formula & space group & theory & min. optical phonon freq. at Γ (imag. as negative) [cm^-1] \\
\hline
Sn₃Ge₃N₈ & Pm, No. 6 & PET-OMat-S+D3(BJ) (machine-learned potential) & -27.84 \\